Calculated properties

According to GGA-PBEsol, the Mo-Rh compound MoRh2 (space group Cmcm, #63) has a resistivity at 300 K of 21.8 μΩ cm.

At the HSE level, ordered Mg0.25Cd0.75Te (space group Pmm2, #25) shows a lattice constant a of 4.628 Å, a lattice constant b of 9.248 Å, a lattice constant c of 6.530 Å, a density of 5.181 g/cm³, a mean distance to the nearest neighbour of 2.820 Å and a shortest distance from Te to its first shell of neighbours of 2.801 Å.

According to WC, LiAuH2 (space group R-3m) (-1.5% uniaxial strain along [0001]) has an energy relative to the unstrained cell of 0.738 meV/atom and a uniaxial stress, positive in tension of -1.381 GPa.

According to PET-OMat-S (machine-learned potential), yttrium aluminum boride (YAlB) (space group Cmcm, #63) has a bulk modulus of 81 GPa.

According to PET-MAD-S 1.6 (machine-learned potential), Ag3Tl3TeSe5 (space group Cm) has a shear modulus (Hill average) of 20.05 GPa, a Young's modulus (Hill average) of 53.90 GPa, a highest zone-centre vibration of the computed cell of 151.5 cm⁻¹, an energy of mixing from AgTlSe2 and AgTlTe2 in the R-3m structure of 2.793 meV/atom, a Poisson's ratio (Hill average) of 0.344 and a longitudinal speed of sound in a polycrystal of 3.181 km/s.

According to N12, the Ti-In-Sn compound Ti6InSn (space group Pm-3, #200) has a density of states within about 0.2 eV of the Fermi level of 1.529 states/eV per atom.

According to r²SCAN+rVV10, the Cu-Ag-Sn compound CuAg4Sn (space group C2/m, #12) has a volume of 17.0 Å³ per atom.

According to PBEsol+DMFT, nickel indium selenide (Ni3In2Se2) (space group R-3m, #166) (under 8 GPa pressure) has a largest lasting moment of a d shell in the paramagnet of 0.057 μB, a largest instantaneous moment of a d shell of 0.971 μB and a mass enhancement of the quasiparticles of 1.251.

At the GGA-PBEsol level, the V-Mo compound VMo2 (space group I4/mmm, #139) (remark: without LO-TO splitting) shows a highest zone-center phonon frequency of 301 cm⁻¹.

At the LDA level, RbAg2F3 (space group Immm) (on the lattice of RbNa2F3) shows a density of states within about 0.2 eV of the Fermi level of 0.148 states/eV per atom.

At the PET-OMAD-S (machine-learned potential) level, silver indium diselenide (space group R-3m, #166) (under uniaxial strain of +1.5% in the [1-100] direction) shows a lowest optical phonon at the zone centre (negative if imaginary) of 58.12 cm⁻¹.

According to LDA, Ca2AgO6I (space group R3) has a calculated band gap of 1.22 eV.